gaseous MoCp(CO)3, name: tricarbonyl(cyclopentadienyl)molybdenum; r2SCAN-D4//ωB97X-D3(BJ); vertical ionisation energy (VIE): 7.80 eV; adiabatic ionization energy (AIE): 7.47 eV
Hf(OtBu)4 adsorbed on bare Cu(111), not dissociated, surface concentration 0.67E14 cm-2; r2SCAN+rVV10 (remark: this method missed its lab check); adsorption energy, defined as E(adsorbate/surface) − E(surface) − E(free adsorbate): -1.63 eV
amorphous In2O3, O atom (bonded to 4 In; 2.59 Å from the defect) at interstitial H (charge -1; as H on metal; nearest metals In at 1.8 Å, In at 2.0 Å, In at 2.5 Å, In at 3.3 Å and In at 3.7 Å); LAK on r2SCAN geometries (remark: such values missed their lab check; a learned potential made the glass; usually not the lowest form at this charge); ¹⁷O quadrupolar coupling constant C_Q: -1.98 MHz
gas-phase abstraction Ir(EtCp)(cod) + OH → Ir(cyclo[C(CHCH3)CHCHCHCH])(cod) + H2O, cod: 1,5-cyclooctadiene; ωB97X-D3(BJ); net atomic charge of Ir in the first product by Hirshfeld partitioning: 0.19 e; length of the new oxygen–hydrogen bond in the second reaction product: 0.96 angstrom; MBO(O–H) for the new bond in the second product: 1.00; q(O) (Hirshfeld, second product): -0.33 e
regular Al-O bond near the a-Al2O3/a-In3GaZn2O8 interface, 0.0 Å into the amorphous Al2O3 from interface 1, total charge 0, reaction: among the atoms of Al-O + HF, a step that breaks Zn-O, Zn-O, O-H, O-Al and Al-O and forms Ga-O, Zn-O, Zn-O, Zn-O, O-H and Al-O; RPBE (remark: one path at one site in one model; a more direct path may be much lower; may include a change elsewhere in the stack; not checked against measurements); E_TS − E_IS: 0.62 eV; reverse energy barrier: 0.76 eV
adsorbate-free Si(100) with buckled Si-Si dimers in a p(2×2) arrangement, surface Si atom (bonded to 3 Si, and to W of the adsorbate; 0.1 Å below the adsorbate-free surface's top heavy atom) beside reacted W(CO)6 (split into C5O5W (on Si) and CO (on Si)), coverage 0.85 × 10¹⁴ cm⁻²; r2SCAN ΔSCF on r2SCAN+rVV10 geometries (remark: its lab check passed, but had no case like this; other products may be lower); Si 2p3/2 binding energy (referenced to the vacuum level of the adsorbate-free surface, calibrated to one measured line): 104.51 eV; XPS chemical shift of Si 2p3/2 from the substrate component: 0.27 eV; initial-state contribution to the Si 2p3/2 core-level shift relative to the substrate peak: 0.31 eV; core-hole screening contribution to the Si 2p3/2 BE shift relative to the substrate signal: -0.04 eV
conversion of adsorbed CH3C(O)2CHC(CH2)O and adsorbed oxygen into adsorbed CH3C(O)2CC(CH2)O and adsorbed OH on Rh(211); rev-vdW-DF2; C-H separation at the saddle point for the dissociating bond: 1.56 angstrom; H-O bond length in the transition state (forming bond): 1.12 angstrom; ν_imag of the transition state (magnitude, slab frozen): 724 cm^-1; q_Bader(ads) at the TS: -1.92 e; zero-point vibrational energy correction to the forward reaction barrier: -0.17 eV
gas-phase reaction Co(CF3)(CO)4 → Co(CO)4 + CF3; a collision-limit estimate on ωB97M(2)//PBE0-D3(BJ) (remark: not checked against measurements; far from the other functionals); upper-limit estimate of log10(k_∞ / s⁻¹) at T = 200 °C: -7.9; upper-limit estimate of log10(k_∞ / s⁻¹) at T = 300 °C: -3.0; upper-limit estimate of log10(k_∞ / s⁻¹) at T = 400 °C: 0.4
am-InGaZnO4, Ga atom (bonded to 4 O at 1.82 to 1.85 Å), quenched structure 6, no defects; r2SCAN with semicore states (remark: such values missed their lab check; a learned potential made the glass); ⁷¹Ga quadrupole coupling constant (C_Q): 9.8 MHz
methylated amorphous SiO2 (a model of SiOCH), with 2.8 Si-CH3 and 1.4 OH per nm², bis(ethylcyclopentadienyl)ruthenium adsorbed on a full inhibitor layer of butylphosphonic acid (bound by BuPO3H2 + OH* → PC4H10O3* + H2O; 0.7 per nm²), 1.45 nm² cell, gas at 10 Pa; transition-state theory on HSE06-D3(BJ)//r2SCAN+rVV10 (remark: not checked against measurements; one patch of a glass that a learned potential made; the slab may have a lower form; with estimated vibrations); log10 of the equilibrium fractional coverage of the molecular (non-dissociated) precursor state at 250 °C, ignoring its reactions: -5.5
amorphous Ta2O5 with 4.7 OH per nm², H2O adsorbed on a full inhibitor layer of bis(dimethylamino)dimethylsilane (bound by SiMe2(NMe2)2 + H* → SiC4H12N* + C2H7N; 3.1 per nm²), 1.27 nm² cell, gas at 10 Pa; transition-state theory on r2SCAN+rVV10 (remark: this method missed its lab check on layers' densities and losses; one patch of a glass that a learned potential made; the slab has a lower form); log10 of the equilibrium fractional coverage of the molecular (non-dissociated) precursor state at 250 °C, ignoring its reactions: -5.2
the gas-phase dissociative ionization e⁻ + AlMe3(OH2) → AlMe3 + H2O⁺ + 2 e⁻; ωB97M-V//ωB97X-D3(BJ) (remark: not checked against measurements); reaction threshold energy from thermochemistry at 0 K: 13.13 eV
HfF4(100) surface, reaction HfI2* + 2 F* → Hf vacancy + HfF2I2(g) at a top Hf atom (originally bonded to 6 F), 1.52 nm² surface cell; ωB97M-V//r2SCAN+rVV10 (remark: not checked against measurements; a state may be metastable); energy to desorb the etch product: 3.57 eV
heavily In-doped 4H-SiC (P6_3mc) with 6.25% substitution on the Si sublattice (3.0×10²¹ cm⁻³), dopants: neutral and periodic, site: hexagonal, neighbors: 4 C, lattice: undoped r2SCAN, site symmetry: 3m, SOC: off; TASK on r2SCAN geometries (remark: not checked against measurements; another form is close in energy, and other methods may prefer it; its carriers are neither clearly free nor bound; the valence band edge is ill-defined); calculated ⟨E⟩ − E_v of the minority-spin impurity band in the bandgap: 0.35 eV; calculated E_bottom(in-gap impurity band, minority spin) − E_VBM: -0.29 eV; calculated in-gap impurity band (IB) upper edge for minority spin (VBM = 0): 0.79 eV; minority-spin in-gap impurity band filling: 39 %; degree of localisation on In of the minority-spin impurity band in the gap: 20 %; fraction of the minority-spin in-gap impurity band localized on the nearest neighbors of In: 53 %
clean W(110), reaction [C2H3O2]* + WCl5 → Cl* + [C2H3O2]WCl4* at a full inhibitor layer of acetic acid (bound by AcOH → C2H3O2* + ½ H2; 7.4 per nm²), less one molecule per cell,, 1.48 nm² slab cell, gas phase at 10 Pa; transition-state theory on r2SCAN+rVV10 (remark: not checked against measurements; a structure isn't fully relaxed; an upper limit; each molecule is taken to wait as the bound ion; from a constrained structure, not a true saddle; the adsorbed precursor is ionized, so this holds only at about one per cell; the final products' energy is unknown; the true top may be higher; with estimated vibrations); log10 of the net rate per site in s⁻¹ at 250 °C, ignoring competing reactions: -8.9; log10 of the net rate per site in s⁻¹ at 400 °C, ignoring competing reactions: -6.8; log10 of the net rate per site in s⁻¹ at 550 °C, ignoring competing reactions: -5.6
gas-phase reaction ZrI4 → ZrI3 + I; ωB97M(2)//PBE0-D3(BJ) (remark: not checked against measurements); enthalpy change for the reaction at 298 K: 331.2 kJ/mol